Simulation summary

Crystal; Symmetry; System; Functional; Result
monoclinic CoGe; C2/m; -; r²SCAN+rVV10; N(E) within ~0.2 eV of EF 0.504 states/eV per atom
Ni2CuSn; P4/mmm; -; DFT-HSE06; "N(E) within ~0.2 eV of EF 0.313 states/eV per atom; average band velocity magnitude at EF 8.001 10⁵ m/s"
LaZnGe; P63/mmc; -; r²SCAN+SOC; N(E) within ~0.2 eV of EF 0.606 states/eV per atom
Ru2AgCu5; P3m1; +3% [0001] uniaxial strain, lateral dimensions fixed; DFT-PBEsol; "N(E) within ~0.2 eV of EF 0.813 states/eV per atom; E_strain 9.309 meV atom⁻¹; axial stress under uniaxial loading (tensile positive) 7.792 GPa"